Simulation summary

Q: What does r²SCAN give for a (120) slab of BaCaTi2O6 in Amm2?
A: The surface energy is 1.2 J/m2.